Computed values

| Compound | System | Theory | Remark | Nuclear quadrupole coupling constant C_Q of ¹⁷O [MHz] |
|---|---|---|---|---|
| amorphous InGaZnO4 of low density (4.75 g/cm³) | O atom (bonded to 2 In and 1 Ga; 3.16 Å from the defect) at interstitial H (charge +1; as a hydroxyl; nearest metals Zn at 2.4 Å, In at 2.5 Å, Zn at 2.6 Å, Ga at 3.3 Å and Ga at 3.7 Å) | LAK on r2SCAN geometries | such values missed their lab check; a learned potential made the glass | 4.74 |